Simulation summary

single Ga-for-Ni substitution 4.3 Å under the terminating Al plane of NiAl(100) by rev-vdW-DF2 (remark: run without spin, though it may be magnetic) => signed vertical distance of Ga above the clean slab's top atoms -4.17 Å, Ga displacement from the ideal lattice site 0.13 Å, d_min(Ga–Al) 2.62 Å, d_min(Ga–Ni) 2.63 Å, net Bader charge of Ga -1.00 e, largest atomic displacement in the host lattice 0.26 Å